{"formula": "bare Au(100) slab", "case": "recoil ejection of Au from the surface, topmost Au, 8-fold coordinated to Au atoms of the surface, recoiling along the outward normal with an initial 4.465 eV, lateral cell area 1.35 nm², 0 K, single MD trajectory", "xc": "r²SCAN molecular dynamics", "force pulling the Au atom back toward the surface at 262.35 fs [eV/Å]": 0.53, "force pulling the Au atom back toward the surface at 346.35 fs [eV/Å]": 0.26}